DFT results

* CsLuSeS (space group P2$_1$/m, monoclinic), superlattice with 2/2 periodicity: HSE06@PBE calculated VBM–CBM gap 2.75 eV
* SnTe2, sheet, two layers, turned 180°, Te over Sn: PBE+D3 (remark: doubtful) work function φ 4.69 eV
* SrPd$_2$Ge$_2$ (space group I4/mmm, tetragonal): LAK (remark: doubtful: it includes the strain energy of another functional's geometry) formation enthalpy -0.62 eV atom⁻¹
* SnSe$_2$, ultrathin sheet, bilayer, parallel stacking, Se above subsurface Se: PBE+D3(BJ) VBM depth below vacuum 5.93 eV
* ordered MgS₀.₂₅Se₀.₂₅Te₀.₅ (space group P4mm, tetragonal): DFT (PBE) volume 23.3 Å³/atom
* NbMoSSeTe$_2$ (space group P3m1, trigonal), superlattice with 1/1 periodicity: r2SCAN meta-GGA (remark: doubtful) electronic density of states near the Fermi level (within about 0.4 eV) 0.432 states/eV per atom
* SnSSe, ultrathin sheet, bilayer, 180° twist, Se on top of Se: PBEsol+D3 calculated minimum direct band gap 1.169 eV
* ordered PtGe$_{0.5}$Si$_{0.5}$ (space group Pmn2$_1$, orthorhombic): PET-OMat-S (machine-learned potential) volume 16.1 Å³/atom
* InGaSSe, ultrathin sheet: LDA (VWN) calculated VBM–CBM gap 1.19 eV
* ordered GaTe$_{0.5}$Se$_{0.5}$, ultrathin sheet, 2L, parallel, top-layer Te over bottom-layer Ga: DFT-LDA interlayer binding energy of the bilayer 0.183 J/m^2
* CdF$_2$, ultrathin sheet: HSE06 hybrid DFT calculated VBM–CBM gap 5.90 eV
* YTaSi2 (space group Pmc21): DFT (PBE) electronic density of states near the Fermi level (within about 0.4 eV) 0.339 states/eV per atom
* CsKNa$_2$Au$_4$ (space group Pmmm, orthorhombic), superlattice with 1/1 periodicity: MACE-MPA-0 (machine-learned potential) B$_0$ 18 GPa
* β-La: DFT (PBE) electronic density of states near the Fermi level (within about 0.4 eV) 1.631 states/eV per atom
* MnPdNi$_2$ (space group I$\bar{4}$m2, tetragonal): MACE-MPA-0 (machine-learned potential) (remark: not the ground state) G$_{VRH}$ 69.51 GPa, polycrystalline Young's modulus (Hill) 181.9 GPa, second-order elastic constant C$_{11}$ 218.3 GPa, second-order elastic constant C$_{12}$ 145.2 GPa, second-order elastic constant C$_{13}$ 123.5 GPa, second-order elastic constant C$_{33}$ 206.6 GPa
* SnS2, sheet, two layers, turned 180°, S over S: DFT-LDA CBM depth below vacuum 5.52 eV
* NiIr (space group Pmmm, orthorhombic), superlattice with 3/3 periodicity: PET-OMat-S (machine-learned potential) volume 12.9 Å³/atom
* NiAs-type NiBi (space group P63/mmc): r2SCAN meta-GGA electronic density of states near the Fermi level (within about 0.4 eV) 0.623 states/eV per atom
* Pt2SeTe, sheet, two layers, parallel, Se over Pt: PBE+D3(BJ) calculated VBM–CBM gap 0.00 eV
* In$_2$AlSb$_3$ (space group P3m1, trigonal): DFT (PBE) volume 34.3 Å³/atom
* ZrSSe, ultrathin sheet, bilayer, 180° twist, S on top of S: optB88-vdW (remark: doubtful) CBM depth below vacuum 5.52 eV
* ordered In$_{0.5}$Ga$_{0.5}$S, ultrathin sheet, untwisted bilayer, S facing a hollow of the other layer: HSE06@PBE calculated VBM–CBM gap 2.28 eV
* MoSTe, ultrathin sheet, bilayer, one layer rotated by 180°, S at the hollow site: optB88-vdW interlayer binding energy of the bilayer 0.390 J/m^2
* TaNbW$_2$Mo$_2$ (space group Aem2, orthorhombic), superlattice with 2/2 periodicity: r2SCAN+rVV10 electronic density of states near the Fermi level (within about 0.4 eV) 0.477 states/eV per atom